{"formula": "Al2Au2Y(100)", "sg": "I4/mmm, no. 139", "case": "10.2 Å film", "xc": "rVV10", "remark": "doubtful", "density of states within about 0.2 eV of the Fermi level [states/eV per atom]": 0.610}